## non-crystalline ZrO2, reaction Zr-O + CH3OH → Zr-OCH3 + H-O of one molecule with one Zr-O bond, at one 2.38 Å bond picked as typical, with the attacked Zr bonded to 6 O, and the leaving O to 4 Zr at angles of 86°, 92° and 92° to the bond, in the product
r2SCAN+rVV10 results
remark: a learned potential made the glass; other bonds change too; the molecule splits at another bond first
distance from the attacked Zr to the leaving O: 3.18 Å
distance from the attacked Zr to the molecule's O: 2.11 Å
distance from the molecule's O to the transferred H: 3.49 Å
distance from the leaving O to the transferred H: 0.97 Å